First-principles data

ωB97M-V//ωB97X-D3(BJ) predicts that gaseous AlH2(CF3) (name: dihydrido(trifluoromethyl)aluminium) has an Al 3p character of the excess-electron orbital in the relaxed anion of 71 %, an Al 3s character of the excess-electron orbital in the relaxed anion of 14 %, a H 1s character of the excess-electron orbital in the relaxed anion of 6 %, an excess-electron orbital weight outside the occupied free-atom shells (relaxed anion) of 5 % and a √⟨r²⟩ of the excess-electron orbital at the anion's equilibrium structure of 2.0 Å.